Simulation summary

## SrCrC (space group P4/nmm)
r²SCAN+rVV10 results
ρλ along the worst axis: 233 ×10⁻¹⁶ Ω m²

## CaRu2CP (space group Cmcm, orthorhombic)
r2SCAN results
ρλ along the worst axis: 20.0 ×10⁻¹⁶ Ω m²

## MnPtZn2 (space group Pmmn, orthorhombic)
r2SCAN results
ρλ along the worst axis: 44.2 ×10⁻¹⁶ Ω m²

## Au3Zn (space group Cmce)
r2SCAN results
ρλ along the worst axis: 21.2 ×10⁻¹⁶ Ω m²

## La2PdCu (space group Amm2, orthorhombic)
r2SCAN results
ρλ along the worst axis: 16.5 ×10⁻¹⁶ Ω m²

## Mg14CuSn (space group P-6m2, hexagonal)
r2SCAN results
ρλ along the worst axis: 15.3 ×10⁻¹⁶ Ω m²

## Sr3Ag2Au3 (space group Cmcm, orthorhombic)
r2SCAN results
ρλ along the worst axis: 52.0 ×10⁻¹⁶ Ω m²

## Sr2LaMg (space group P4mm, tetragonal)
r2SCAN results
ρλ along the worst axis: 164 ×10⁻¹⁶ Ω m²
transport spin polarisation: -16 %

## Y4PdPSe2 (space group P2/m, monoclinic)
r2SCAN results
ρλ along the worst axis: 43.3 ×10⁻¹⁶ Ω m²

## Pt2TaGa (space group P4/mmm, tetragonal)
r2SCAN results
ρλ along the worst axis: 9.35 ×10⁻¹⁶ Ω m²

## LaAuGaAl2 (space group Imm2, orthorhombic)
r2SCAN results
ρλ along the worst axis: 23.6 ×10⁻¹⁶ Ω m²

## K3CrS4 (space group Fmm2, orthorhombic)
r²SCAN+rVV10 results
ρλ along the worst axis: 108 ×10⁻¹⁶ Ω m²
transport spin polarisation: 100 %

## PdSb4 (space group P2_1/c, monoclinic)
r²SCAN+rVV10 results
ρλ along the worst axis: 27.7 ×10⁻¹⁶ Ω m²

## Sc6Ni2Pd (space group Immm, orthorhombic)
r2SCAN results
ρλ along the worst axis: 39.7 ×10⁻¹⁶ Ω m²

## Ta3B2S (space group P63/mmc)
r2SCAN results
ρλ along the worst axis: 20.4 ×10⁻¹⁶ Ω m²

## LaNi3Ge2 (space group P6_3/mmc, hexagonal)
r2SCAN results
ρλ along the worst axis: 17.4 ×10⁻¹⁶ Ω m²

## SrRuRhAs2 (space group I-4m2, tetragonal)
r2SCAN results
ρλ along the worst axis: 36.5 ×10⁻¹⁶ Ω m²

## ZrRhGe (space group P-62m, hexagonal)
r2SCAN results
ρλ along the worst axis: 298 ×10⁻¹⁶ Ω m²

## Y2Fe5Ni3B2 (space group P6mm, hexagonal)
r2SCAN results
ρλ along the worst axis: 72.0 ×10⁻¹⁶ Ω m²

## YPd3O6 (space group Cmmm, orthorhombic)
r2SCAN results
ρλ along the worst axis: 595 ×10⁻¹⁶ Ω m²

## Ce2Ni3BeSi4 (space group P-4m2, tetragonal)
r2SCAN results
ρλ along the worst axis: 54.4 ×10⁻¹⁶ Ω m²

## Y2Ni2Si (space group C2/c, monoclinic)
r2SCAN results
ρλ along the worst axis: 28.8 ×10⁻¹⁶ Ω m²

## ordered Sr0.5Ca0.5YTe2 (space group P2/m, monoclinic)
r²SCAN+rVV10 results
ρλ along the worst axis: 32.2 ×10⁻¹⁶ Ω m²

## Au8In2Sb (space group C2/m, monoclinic)
r2SCAN results
ρλ along the worst axis: 18.6 ×10⁻¹⁶ Ω m²

## MnPd5In4 (space group P4/mmm, tetragonal)
r2SCAN results
ρλ along the worst axis: 13.4 ×10⁻¹⁶ Ω m²
transport spin polarisation: 17 %

## Sr3Ag2Au (space group Cmmm, orthorhombic)
r2SCAN results
ρλ along the worst axis: 12.7 ×10⁻¹⁶ Ω m²

## ThCr2Si2-type YbIr2Si2
r2SCAN results
ρλ along the worst axis: 18.9 ×10⁻¹⁶ Ω m²
transport spin polarisation: 40 %

## Sr2Mg2Ag15 (space group R-3m, rhombohedral)
r2SCAN results
ρλ along the worst axis: 13.9 ×10⁻¹⁶ Ω m²

## SrAuZnGa2 (space group I-4m2)
r2SCAN results
ρλ along the worst axis: 12.8 ×10⁻¹⁶ Ω m²

## VCrC2 (space group R-3m)
r2SCAN results
ρλ along the worst axis: 24.2 ×10⁻¹⁶ Ω m²

## Ti4Ni4Ge7 (space group I4/mmm, tetragonal)
r2SCAN results
ρλ along the worst axis: 31.7 ×10⁻¹⁶ Ω m²

## Zr2Pt9Al (space group P4/mmm, tetragonal)
r2SCAN results
ρλ along the worst axis: 34.5 ×10⁻¹⁶ Ω m²